Task: estimate the DFT-r2SCAN result for ZrTiFe4 (P-3m1).
Answer: atomic volume 14.2 Å3/atom

Q: What does r2SCAN+rVV10 give for C16H32O4 (#2)?
A: The average Bader charge of C is 0.24 e, the average Bader charge of H is 0.02 e and the average Bader charge of O is -1.13 e.